First-principles data

RPBE run on Zr2CrN [P63/mmc] (remark: doubtful: it includes the strain energy of another functional's geometry) finished: heat of formation = -0.63 eV/atom